Simulation summary

The (100) facet of In2PbTe [I-42d] was studied in r²SCAN+rVV10 (remark: perhaps lowered by a distortion), where its E_surf equals 0.45 J/m².